Simulation summary

Calculations on Rb4Fe2O5 (space group C2/c) with r2SCAN+U yield an average volume per atom of 20 A^3/atom.